With PBEsol, we obtain for LiCaHGeO4 (P21) (on the lattice of LiCaHSiO4) a mean distance to the closest neighbouring atom of 1.614 Å and a ⟨dNN⟩ (Ge site, 4-fold coordination) of 1.756 Å.

Calculations on a two-dimensional crystal of Hf3S5Se (+0.75% in-plane biaxial strain) with PBEsol yield a mean distance to the closest neighbouring atom of 2.544 Å, a distance between the outermost atomic planes of 3.034 Å, a minimum first-shell distance around Se of 2.667 Å and a longest Se–neighbour distance in the first coordination sphere of 2.667 Å.

With PBEsol, we obtain for CsBr (Fm-3m) (at the lattice parameters of CsI) a mean distance to the closest neighbouring atom of 3.816 Å and a ⟨dNN⟩ (Br site, 6-fold coordination) of 3.816 Å.

With r2SCAN, we obtain for In4N3Sb (Pmm2) (at the lattice parameters of In4N3As) a mean distance to the closest neighbouring atom of 2.230 Å and a ⟨dNN⟩ (Sb site, 4-fold coordination) of 2.706 Å.